Simulation summary

We ran DFT (r2SCAN) on monoclinic Na3AlF6 (for T = 300 K) and found that its κ_L along a is 1.4 W/m-K, its LTC along the b-axis is 1.6 W/m-K and its κ_ph ∥ c is 1.5 W/m-K.
We ran DFT (r2SCAN) on BaY2O4 in Cmcm (at 300 K) and found that its lattice contribution to the thermal conductivity is 7.1 W/m-K, its lattice thermal conductivity κ_pure of isotopically pure material is 7.1 W/m-K, its lattice thermal conductivity κ_L for 100 nm grains is 4.7 W/m-K, its lattice thermal diffusivity is 3.2 mm²/s, its heat capacity at constant volume (C_v) is 2.23 MJ/(m³ K) and its heat-capacity-weighted anharmonic phonon linewidth as a percentage of frequency is 2.2. Measurements on BaY2O4 (orthorhombic, Pnma) find a thermal conductivity of 3.1 W/(m K) (298 K).
When Y3O3Se in R-3 (for T = 300 K) is calculated with DFT (r2SCAN), the lattice contribution to the thermal conductivity is 9.7 W/m-K, the lattice thermal conductivity κ_pure of isotopically pure material is 9.8 W/m-K, the lattice thermal conductivity κ_L for 100 nm grains is 5.7 W/m-K, the lattice thermal diffusivity is 5.0 mm²/s, the heat capacity at constant volume (C_v) is 1.95 MJ/(m³ K) and the heat-capacity-weighted anharmonic phonon linewidth as a percentage of frequency is 1.2.
When NiTi2O5 in C2/c (for T = 300 K) is calculated with r2SCAN+U, the κ_L along a is 8.3 W/m-K, the LTC along the b-axis is 8.3 W/m-K and the κ_ph ∥ c is 9.5 W/m-K.
We ran DFT (r2SCAN) on NdPS in Pnma (for T = 300 K) and found that its lattice contribution to the thermal conductivity is 5.9 W/m-K, its lattice thermal conductivity κ_pure of isotopically pure material is 6.0 W/m-K, its lattice thermal conductivity κ_L for 100 nm grains is 3.9 W/m-K, its lattice thermal diffusivity is 3.5 mm²/s, its heat capacity at constant volume (C_v) is 1.70 MJ/(m³ K) and its heat-capacity-weighted anharmonic phonon linewidth as a percentage of frequency is 0.90.
We ran DFT (r2SCAN) on Sn3O4 in Pbam (at 600 K) and found that its κ_L along a is 1.3 W/m-K, its LTC along the b-axis is 2.2 W/m-K and its κ_ph ∥ c is 5.6 W/m-K.
We ran DFT (r2SCAN) on BaInAlF6 in P3m1 (for T = 300 K) and found that its κ_L along a is 0.87 W/m-K, its LTC along the b-axis is 0.87 W/m-K and its κ_ph ∥ c is 0.87 W/m-K.
We ran DFT (r2SCAN) on Ru2Al3 in I4/mmm (for T = 600 K) (remark: metallic, and in good metals electrons carry most of the heat; by r2SCAN, their part is 87 W/(m K) at 300 K; the lattice part leaves out scattering by electrons, so may be too high) and found that its κ_L along a is 9.4 W/m-K, its LTC along the b-axis is 9.4 W/m-K and its κ_ph ∥ c is 4.9 W/m-K.